Computed values

α-alumina, missing oxygen atom paired with hydrogen at an interstitial site, defect charge +1, C2 point symmetry; RPBE at r2SCAN's lattice (remark: the H fills the vacancy); interatomic distance d_H–Al from the defect H, averaged over 2 adjacent Al atoms 1.894 angstrom